Computed values

Bi2Te3, neutral Va_{Bi} defect (6-fold site) in a sheet, in the bismuth-rich limit, using a cell of 30 atoms by hybrid DFT (HSE06) (remark: doubtful: it includes the strain energy of another functional's geometry) => formation energy 2.43 eV
ordered Hf0.5Ti0.5Al (P4/mmm, tetragonal), neutral H_{i} defect, 32-atom supercell, referenced to the pure elements by vdW-DF-cx (remark: doubtful: it includes the strain energy of another functional's geometry) => formation energy -0.17 eV
NbRu5NiAl5 (I-4m2, tetragonal), neutral Va_{Al} defect (site 1 of 3), 24-atom supercell, referenced to the pure elements by vdW-DF-cx (remark: doubtful: it includes the strain energy of another functional's geometry) => formation energy 4.90 eV
Ba2OsHO6 (Cm, monoclinic), neutral Va_{O} defect (site 5 of 5), 30-atom supercell, referenced to the pure elements by WC (remark: not the ground state; doubtful: it includes the strain energy of another functional's geometry) => formation energy 2.44 eV